{"formula": "Al(N(CH3)2)2 adsorbed on Al-terminated D023-ZrAl3(110)", "xc": "rev-vdW-DF2", "d_min(Al–Zr), adsorbate Al to surface Zr [Å]": 2.68, "shortest Al(adsorbate)–Al(surface) bond length [Å]": 2.79, "d_min(N–Al), adsorbate N to surface Al [Å]": 2.12, "d_Al–N of the adsorbed species [Å]": 1.95, "d_C–N of the adsorbed species [Å]": 1.48}